First-principles data

Task: estimate the r2SCAN on r2SCAN+rVV10 geometries result for a surface Ti atom (bonded to 5 O, and to F of the adsorbate; 1.6 Å below the adsorbate-free surface's top heavy atom; one of 2 alike) beside reacted XeF2 (split into Xe (with no bond to the surface) and 2 × F (on Ti)) on anatase TiO$_2$(001) hydroxylated to 4.7 terminal OH groups/nm² (coverage 0.78 per nm²) (remark: the real surface's full reconstruction is left out; other products may be lower).
Answer: initial-state Bader charge of Ti (no core hole) 2.33 e, QTAIM charge of Ti in the presence of the core hole, including the hole's charge 2.15 e and highest minus lowest initial-state Ti 2p3/2 core-level shift (CLS) among like atoms 0.25 eV